Simulation summary

Crystal & Space group & System & Method & Result \\
\hline
Ta$_{5}$Rh$_{2}$ & I4/mmm, #139 & - & DFT-LDA & density of states within about 0.2 eV of the Fermi level 0.979 states/eV per atom \\
RhSn$_{2}$ & I4/mcm, #140 & +3% (110) biaxial strain & HSE06 hybrid DFT & density of states within about 0.2 eV of the Fermi level 0.317 states/eV per atom; energy relative to the unstrained cell 23.45 meV/atom; mean in-plane stress, positive in tension 5.973 GPa \\